Simulation summary

At the r2SCAN level, Ca2Au3Zn4In [P-4m2] shows an incompressibility of 75 GPa.
At the r2SCAN+rVV10 level, SrMgSbI [R-3m] shows an incompressibility of 23 GPa.
According to r2SCAN, Ba2 Pd1 Sn2 [C2/m, #12] has an incompressibility of 37 GPa.
According to r2SCAN, Ag1 Ba1 Ge1 In2 [I4mm, #107] has an incompressibility of 50 GPa.
At the r2SCAN level, silver(I) arsenate [R3c, #161] shows an incompressibility of 78 GPa.
According to r2SCAN, Ga5 Sc3 [Pnma, #62] has an incompressibility of 86 GPa.
At the r2SCAN level, Ba3 Mg4 Sr1 [P4/mmm, #123] shows an incompressibility of 17 GPa.
According to r2SCAN, Al1 Bi1 Pt2 Zr2 [I-42d, #122] has an incompressibility of 135 GPa.
At the r2SCAN level, Ga2 Pt9 Zn1 [P4/mmm, #123] shows an incompressibility of 239 GPa.
According to r2SCAN, Ti4Ta2Ga3C3 [C2/c] has an incompressibility of 167 GPa.
At the r2SCAN level, LaYRh4Ge4 [P4/mmm] shows an incompressibility of 132 GPa.
According to r2SCAN, Au3 Ca1 Pd2 [P6/mmm, #191] has an incompressibility of 121 GPa.
According to r2SCAN, Ga1 Mg2 Rh1 [P6_3/mmc, #194] has an incompressibility of 89 GPa.
At the r2SCAN+rVV10 level, Ir1 Pt1 Sr6 [Amm2, #38] shows an incompressibility of 23 GPa.
According to r2SCAN, YNiIr2Si2 [Imma] has an incompressibility of 200 GPa.
At the r2SCAN level, Co2 Mo1 Pt1 [I-4m2, #119] shows an incompressibility of 234 GPa.